Computed values

## amorphous indium gallium oxide with an atomic In:Ga ratio of 1:1, O atom (bonded to 2 In and 1 Ga; to 1 In and 2 Ga without the defect; 3.83 Å from the defect) at an O vacancy (charge 0; the missing O was bonded to 1 In and 2 Ga; nearest metals Ga at 1.7 Å, Ga at 1.7 Å, In at 2.5 Å, In at 2.9 Å and Ga at 3.2 Å)
r2SCAN results
remark: such values missed their lab check; a learned potential made the glass
quadrupole coupling C_Q of ¹⁷O: 4.44 MHz
field-gradient asymmetry η: 0.63

## O on an outer site of N in free-standing monolayer WSi2N4
r²SCAN+rVV10 results
remark: not checked against measurements
formation energy when neutral (from O2 gas and N2 gas): 0.67 eV

## adsorbed Ir monomer at a type-B step (triangular microfacet) on Rh(111)
transition-state theory on PBEsol results
remark: the same calculation in r2SCAN+rVV10 missed its lab check on barriers; the adatom is metastable, as it's lower once it enters or rearranges the surface; the prefactor is assumed, and may be tenfold off
rate per path of descending the step by exchange (25 °C): 7.1e+10 s⁻¹

## an isolated pair of neutral Al and Ti atoms, lowest electronic state found, head-on collision, by centre-of-mass energy
scalar-relativistic LDA results
remark: not checked against measurements
distance of closest approach (at 1000 eV): 0.4271 Å
distance of closest approach (at 3000 eV): 0.2733 Å

## additional gallium atom in an a-C:H matrix with 36 atomic percent hydrogen, charge state 0, averaged over cells
PBEsol on r²SCAN geometries results
remark: not checked against measurements; the glass is a bond-switching model; charge or spin leaves the guest in some cells; a lower path may be missing
barrier to migrate 10 Å from its lowest site: 2.15 eV

## tin substituting for zinc together with added hydrogen near the amorphous Al<sub>2</sub>O<sub>3</sub>/amorphous InGaZn<sub>4</sub>O<sub>7</sub> interface, at a depth of 0.3 Å in amorphous InGaZn<sub>4</sub>O<sub>7</sub> from interface 1
HSE06 results
remark: one site in one model; its depth differs with its charge
net spin moment (charge state +3): 0.00 μB

## diffusion of the Al self-interstitial along the (101)[010] symmetric tilt grain boundary in θ-CuAl2
PBEsol results
remark: not checked against measurements; the defect's lowest form includes an antisite, and might come apart; a lower structure of the clean boundary exists
segregation energy from the same defect in bulk CuAl2 (negative if bound): -0.71 eV

## SiO<sub>2</sub> (amorphous, dried, strained and exposed Si, free OH: 1.4/nm²), Si atom (in H5Si2; bonded to 2 H and Si, and to O of the surface) of reacted Si2H6 (split into H5Si2 (on O) and H (on Si)), adsorption density 0.69 nm⁻²
r²SCAN+rVV10 results
remark: one small patch, and a learned potential made the glass; the surface is metastable, as it has a lower form; other products may be lower
bond length Si-H: 1.49 Å
bond length Si-Si: 2.33 Å
bond length Si-O (to the surface): 1.65 Å
height above the adsorbate-free surface's top heavy atom: 0.5 Å